DFT results

Q: What does r²SCAN on HSE06 geometries give for a silicon–hydrogen defect pair (Si_B–Hᵢ) in h-BN (S = 1/2 center of roughly Cs symmetry in charge state +1, lattice constants from experiment) (remark: this charge is never the stable one)?
A: The total spin population on the B atoms is 0.08 electrons, the total spin population on the H atoms is 0.02 electrons, the total spin population on the N atoms is 0.32 electrons and the total spin population on the Si atoms is 0.58 electrons.